When BrF₅ in P2₁/c is calculated with r²SCAN+rVV10, the net spin moment is 0.00 Bohr magnetons per atom.

We ran DFT (PBEsol) on V₂CoRu₃GeAs in Pmm2 and found that its bulk modulus is 243 GPa.

When Y₂TaTe₅ in P1̄ is calculated with r²SCAN+rVV10, the enthalpy of formation is -1.15 eV atom⁻¹.

We ran DFT (r2SCAN) on MgPtF₅ in P1 and found that its net spin moment is 0.00 Bohr magnetons per atom.